We ran r2SCAN meta-GGA on the (010) surface of BaHOCl (space group Pnma) (7.1 Å film) and found that its distance between the film's outermost nuclei is 5.893 Å and its shortest distance between two atoms is 0.969 Å.
We ran HSE06 hybrid DFT on Na₂PdH₆(111) (space group No. 225) (film thickness 12.5 Å) and found that its distance between the film's outermost nuclei is 10.35 Å and its shortest distance between two atoms is 1.615 Å.